Simulation summary

Task: estimate the DD-PBE0 result for the F_O defect in a-In-Ga-O (In/Ga = 1/5) (at an O site originally bonded to Ga at 1.87 Å, Ga at 1.94 Å, In at 2.16 Å) (remark: a learned potential made the glass; not checked against measurements; one site in one model).
Answer: transition level ε(−1/+1) measured down from the CBM 0.61 eV

Task: estimate the r2SCAN+rVV10 result for the reaction Mo(cht)(CO)3 → Mo(cht)(CO)2* + CO (Mo(cht)(CO)3 = tricarbonyl(cycloheptatriene)molybdenum) on β-Si3N4(0001) surface with OH and NH densities of 6.0 and 6.0 nm⁻², respectively (1.50 nm² cell) (remark: not checked against measurements; the slab has a lower form).
Answer: ΔE_rxn (separated reactants → adsorbed products) 0.39 eV, ΔEr for non-interacting reactants going to non-interacting products 0.57 eV and desorption energy of the gaseous by-product 0.19 eV

Task: estimate the r2SCAN+rVV10 result for a vacuum-separated HfO2 (-111) slab containing 5 cation layers and constructed from the monoclinic structure (space group P21/c) (with 6 H2O taken up on each face per 44 Å² cell) (remark: not checked against measurements; some molecules are loosely bound and turn easily; sensitive to the arrangement of H; the k-mesh can miss a band edge).
Answer: average ionization potential of the two surfaces 5.74 eV, electron affinity referenced to the mean vacuum level of the two surfaces 1.10 eV and calculated E_gap (counting any surface states) 4.65 eV

Q: What does DFT (r2SCAN) give for a Zn atom (bonded to 4 O; 3.24 Å from the defect) at interstitial H (charge -1; as H on metal; nearest metals Zn at 1.7 Å, Ga at 1.8 Å, Zn at 2.2 Å, Ga at 2.9 Å and Ga at 3.1 Å) in amorphous InGaZnO4 of low density (5.53 g/cm³) (remark: such values missed their lab check; a learned potential made the glass; usually not the lowest form at this charge)?
A: The ⁶⁷Zn quadrupole coupling C_Q (eQV_zz/h) is 29.8 MHz and the quadrupole asymmetry parameter η is 0.24.

Q: What does hybrid DFT (HSE06) give for the Fe–H complex (Fe_Ga–H_i) in gallium(III) nitride (charge 0, spin 2, about Cs symmetry, nucleus: Ga with 4 N at 1.92 to 1.96 Å, 3.4 Å from the atom with the most spin) (remark: the isotropic part lacks core polarization)?
A: The ⁶⁹Ga isotropic hyperfine coupling is 11.8 MHz and the axial hyperfine coupling constant b of ⁶⁹Ga (with A∥ = a + 2b) is 1.13 MHz.

Q: What does ωB97M-V//ωB97X-D3(BJ) give for the gas-phase dissociative electron attachment e⁻ + MoO2Cl(OEt) → MoOCl(OEt)⁻ + O (remark: not checked against measurements; unsure, as CCSD(T) disagrees)?
A: The thermochemical onset at 0 K is 4.45 eV.

Task: estimate the r2SCAN+rVV10 result for a free-standing (100) film of 2 cation layers cut from β (C2/m) Ga2O3 (indexed on a 12.2 × 3.0 × 5.8 Å cell, bare) (remark: not checked against measurements).
Answer: mean bond length of surface oxygen with 3 cation neighbours 1.94 angstrom and average net atomic charge (Bader) of surface oxygen with 3 cation neighbors -1.27 e

Task: estimate the scalar-relativistic r2SCAN result for the phosphorus–lanthanum neutral-atom pair in isolation (lowest electronic state found, the interaction energy over the bare nuclei's repulsion) (remark: not checked against measurements).
Answer: screening function at an interatomic distance of 0.25 Å 0.178, screening function at an interatomic distance of 0.3 Å 0.142, screening function at an interatomic distance of 0.35 Å 0.112, screening function at an interatomic distance of 0.4 Å 0.0891, screening function at an interatomic distance of 0.45 Å 0.0726 and screening function at an interatomic distance of 0.5 Å 0.0603

Task: estimate the ωB97M-V//ωB97X-D3(BJ) result for the gas-phase dissociation CFCl2Br⁻ → CFCl2 + Br⁻ (remark: not checked against measurements).
Answer: dissociation energy (T = 0 K) 0.46 eV

Task: estimate the RPBE result for F2 on clean Rh(111) (coverage 1.01 per nm², reacted: split into 2 × F (on Rh), 1 F-F bond opened).
Answer: minimum F-Rh distance between adsorbate F and surface Rh 2.26 angstrom

Task: estimate the DFT (r2SCAN) result for brittle cleavage parallel to the (111) crystallographic plane of molybdenum (Im-3m, No. 229) (cut between atomic planes 0.91 Å apart).
Answer: tensile stress across the cleavage plane when rigidly opened by 1.05 Å 36.5 GPa, tensile stress across the cleavage plane when rigidly opened by 1.4 Å 26.8 GPa, tensile stress across the cleavage plane when rigidly opened by 1.9 Å 15.9 GPa, tensile stress across the cleavage plane when rigidly opened by 2.6 Å 8.06 GPa and tensile stress across the cleavage plane when rigidly opened by 3.6 Å 3.00 GPa

Task: estimate the hybrid DFT (HSE06) result for Ga on Si's site next to interstitial C in diamond cubic Si (Fd-3m) (in its lowest form at each charge).
Answer: transition level ε(−1/0) measured from the VBM 0.75 eV, pressure dependence of the (0/-1) level above EV, d(ET − EV)/dP -5 meV/GPa and d[EC − ε(0/-1)]/dP -13 meV/GPa

Task: estimate the RPBE//rev-vdW-DF2 result for the dissociation of adsorbed CH2CO into adsorbed CH2C and O on Cu(111).
Answer: energy of the activated complex relative to the reactant in the gas phase 1.86 eV

Task: estimate the r2SCAN with HSE06 band edges result for an In-on-Sc substitution in ScAl7N8 (Cm, No. 8) (an ordered alloy, with the pure elements as reservoirs) (remark: not checked against measurements).
Answer: formation energy with the Fermi level at midgap 3.56 eV and favored charge state for the Fermi level at the gap center 0.00 e

Task: estimate the PBE0-D3(BJ)//ωB97X-D3(BJ) result for the gas-phase dissociative electron attachment e⁻ + TiF3(NMe2) → TiF3 + NMe2⁻ (remark: not checked against measurements).
Answer: thermochemical onset at 0 K 2.68 eV

Task: estimate the r2SCAN+rVV10 result for germanium-doped Hf0.25Zr0.75O2 in the polar Pca2_1 phase, Ge on 3.12% of cation sites (stress-free, one quasi-random Zr24Hf7GeO64 cell, single domain, axis 1 the long one and 3 along the polarization as counted from fluorite).
Answer: clamped-ion contribution to the piezoelectric constant e33 0.63 C m⁻², internal-relaxation part of the piezoelectric stress coefficient e33 -2.31 C m⁻² and C33 at fixed internal atomic coordinates 435 GPa

Task: estimate the r2SCAN on r2SCAN+rVV10 geometries result for a surface Ge atom (bonded to 4 Ge; 3.4 Å below the surface's top heavy atom; one of 8 alike) of Ge(100)-(2×1) slab with one SH at the same end of every dimer in a row and one H at the opposite end.
Answer: Ge Bader charge (ground state) -0.02 e and Bader atomic charge q(Ge) in the core-hole final state, hole charge counted -0.37 e

Task: estimate the DFT (r2SCAN) result for an O atom (bonded to 2 In and 1 Ga; 2.76 Å from the defect) at interstitial H (charge -1; as H on metal; nearest metals In at 1.9 Å, In at 2.0 Å, In at 3.2 Å, In at 3.4 Å and In at 3.5 Å) in amorphous InGaO_x (In/Ga = 3/1) (remark: not checked against measurements; a learned potential made the glass; usually not the lowest form at this charge; without the cell's charged background, about 0.2 eV higher per unit of positive charge; with the core hole its sign may differ).
Answer: ΔEB(O 1s, initial state) with respect to the pristine-film O average 0.10 eV and ΔEB(O 1s, initial state) with respect to the same site in the defect-free cell -0.18 eV

Task: estimate the DD-PBE0 result for H_i in a-In-Ga-Zn-O (In:Ga:Zn = 1:1:2) (162-atom sample no. 7) (remark: a learned potential made the glass; not checked against measurements; corrected for the glass's own relaxation).
Answer: charge transition level ε(+1/-1) below the CBM using the lowest-energy site of each charge state (-1 state restricted to the hydride) -0.31 eV and energy separation EC − ET for the +1/-1 transition between the lowest-energy sites of the two charge states -0.09 eV

Q: What does rev-vdW-DF2//r2SCAN+rVV10 give for the reaction H* + H* → H2(g) (recombinative desorption) at two neighbouring top atoms (Ga-H and Ga-H) on H-covered GaN(0001), with one Mg atom in the nearest like top site that isn't bonded to the site (H on three top atoms in four, 1.05 nm² cell) (remark: r2SCAN+rVV10 missed its lab check on barriers; a higher saddle may lie on the way; other bonds change too; the saddle covers only a later part of the step; the surface rearranged as it relaxed)?
A: The Ea is 0.88 eV and the reverse activation energy from the adsorbed products is 0.79 eV.

Task: estimate the HSE06 ΔSCF on r2SCAN+rVV10 geometries result for a surface O atom (bonded to H and 2 Al, and to Hf of the adsorbate; donating 2 H bonds to O; level with the adsorbate-free surface's top heavy atom; O-Al 1.86 to 2.09 Å, O-adsorbate Hf 2.25 Å) beside the adsorbed product of the step O-H* + HfI4 → O-HfI3* + HI on hydroxyl-terminated α-Al2O3(0001) at a bridging OH coverage of 15.3 nm⁻² (coverage 0.73 per nm²) (remark: its lab check passed, but had no case like this; the product may have lower forms).
Answer: O 1s binding energy (referenced to the vacuum level of the adsorbate-free surface, calibrated to one measured line) 535.90 eV and ΔEB(O 1s) relative to the substrate line 1.74 eV

Q: What does RPBE//rev-vdW-DF2 give for the reaction IrO(Me-amd)* → Ir(Me-amd)* + O* on Ir(111) (Me-amd: N,N'-dimethylacetamidinate) (remark: the barrier may be far too high, as the path may not begin at the reactant's lowest pose)?
A: The intrinsic activation energy of the surface step, from the adsorbed reactant is 0.65 eV.

Q: What does r2SCAN+rVV10 give for a single Co adatom on Co(0001) with Ti in a quarter of its top layer (remark: not checked against measurements; the added element's arrangement is assumed)?
A: The adatom migration barrier for hopping in the most favorable direction is 0.842 eV.

Task: estimate the harmonic transition-state theory on r2SCAN+rVV10//rev-vdW-DF2 result for the reaction Al(C2H5)2(EtCp)* → Al(C2H5)2* + (EtCp)* on Al-terminated RuAl(100) (remark: the same calculation in rev-vdW-DF2 missed its lab check on barriers; no saddle, and the path may rise further).
Answer: log10 of the forward rate coefficient in s⁻¹ at 200 °C 11.0, log10 of the forward rate coefficient in s⁻¹ at 300 °C 11.3, log10 of the forward rate coefficient in s⁻¹ at 400 °C 11.5, log10 of the reverse rate constant in s⁻¹ at 300 °C, per site at unit coverages 10.2 and base-10 logarithm of the reactive sticking coefficient at 300 °C 0.0

Q: What does DFT (r2SCAN) give for a Zn atom (with a share of the trapped electrons; neighbours O at 1.96, 2.09 and 2.19 Å; nearest metal Ga at 2.57 Å; 1.72 Å from the defect) at an O vacancy (charge 0; the missing O was bonded to 1 In, 1 Ga and 2 Zn; nearest metals Ga at 1.6 Å, Zn at 1.7 Å, In at 2.4 Å, Zn at 2.6 Å and Zn at 3.3 Å) in amorphous phase of In-Ga-Zn-O with 1:1:4 cation stoichiometry (remark: not checked against measurements; a learned potential made the glass; with the core hole its sign may differ)?
A: The ΔEB(Zn 1s, initial state) with respect to the pristine-film Zn average is 0.93 eV and the ΔEB(Zn 1s, initial state) with respect to the same site in the defect-free cell is 0.67 eV.

Task: estimate the ωB97M-V//ωB97X-D3(BJ) result for the dissociation of RuI2(CO)⁺ into RuI2⁺ and CO in the gas phase (remark: not checked against measurements; a ground state's spin is unsure).
Answer: dissociation energy (T = 0 K) 1.75 eV

Q: What does scalar-relativistic MP2 give for the phosphorus–iridium neutral-atom pair in isolation (lowest electronic state found, head-on collision, by centre-of-mass energy) (remark: not checked against measurements; lacks spin-orbit coupling, which matters here)?
A: The closest-approach distance at 1 eV is 1.563 angstrom, the closest-approach distance at 3 eV is 1.523 angstrom, the closest-approach distance at 10 eV is 1.422 angstrom, the closest-approach distance at 30 eV is 1.265 angstrom, the closest-approach distance at 100 eV is 1.039 angstrom and the closest-approach distance at 300 eV is 0.815 angstrom.

Q: What does r2SCAN+rVV10 give for one Ar atom on free-standing pristine monolayer h-BN (in its physisorption well)?
A: The distance along the surface normal from the sheet mid-plane is 3.30 angstrom, the QTAIM charge of Ar is 0.00 e, the nearest-neighbour Ar(guest)–B(sheet) separation is 3.56 angstrom, the nearest-neighbour Ar(guest)–N(sheet) separation is 3.55 angstrom, the largest atomic shift in the 2D host lattice is 0.02 angstrom and the net spin magnetic moment μs is 0.00 Bohr magnetons.

Task: estimate the DD-PBE0 result for interstitial H in amorphous In-Zn-O with an In/Zn atomic ratio of 5/1 (mean over sites) (remark: a learned potential made the glass; not checked against measurements; leaves out levels buried in the valence band, so may be too shallow; some of its traps are shallow in r2SCAN, and may ionise in a larger cell).
Answer: filled Kohn-Sham defect level relative to the conduction band minimum (charge -1, as a hydroxyl beside two trapped electrons) -1.08 eV

Q: What does ωB97M-V//ωB97X-D3(BJ) give for the unimolecular decomposition TeCl4⁻ → Cl + TeCl3⁻ in vacuum (remark: not checked against measurements)?
A: The dissociation energy (T = 0 K) is 1.97 eV.

Task: estimate the r2SCAN on HSE06 geometries result for the P–C complex (P_Si–C_i) in 4H-carborundum (P63mc, No. 186) (4H polytype, charge +1, spin 1, on the hexagonal site of Si, about Cs symmetry, nucleus: C with 1 P at 1.82 Å and 3 Si at 1.92 to 1.94 Å, 3.3 Å from the atom with the most spin, mean of 2 alike) (remark: in a test radical the isotropic part was over 25% off the all-electron value).
Answer: isotropic ¹³C hyperfine coupling constant 16.9 MHz and dipolar ¹³C hyperfine coupling constant T (A∥ = a_iso + 2T) 1.81 MHz

Q: What does RPBE ΔSCF on r2SCAN+rVV10 geometries give for a surface Ru atom (bonded to 9 Ru, and to 2 C and Ru of the adsorbate; 0.2 Å above the adsorbate-free surface's top heavy atom; one of 3 alike) beside intact adsorbed tricarbonyl(2,3-dimethylbutadiene)ruthenium on bare Ru(0001) (coverage 0.99 per nm²) (remark: its lab check passed, but had no case like this; at best metastable, as a reacted form is lower)?
A: The Ru 3d5/2 XPS peak position on a Fermi-referenced binding-energy scale calibrated with one measured line is 279.71 eV and the ΔEB(Ru 3d5/2) relative to the substrate line is -0.28 eV.